First-principles data

Q: What does r2SCAN+rVV10 give for RbGdCuS3 [Cmcm, #63]?
A: The magnetic moment is 0.0 μB per atom.